At the r2SCAN meta-GGA level, monoclinic Rb$_{2}$CdO$_{2}$ (space group C2/c) shows a total magnetic moment per atom of 0.00 μB/atom.